Calculated properties

As measured, unstrained LaTe (cubic, Fm-3m) has a density of 6.68 g/cm³ (theoretical density).
Task: estimate the DFT-r2SCAN result for NaCl-type lanthanum monotelluride ((110)-plane biaxial strain: -1.5%).
Answer: density ρ 6.579 g/cm³, average nearest-neighbour interatomic distance 3.197 Å, shortest Te–neighbor distance in the first coordination shell 3.197 Å, distance from Te to its farthest first-shell neighbor 3.244 Å and strain perpendicular to the (110) plane 1.402 %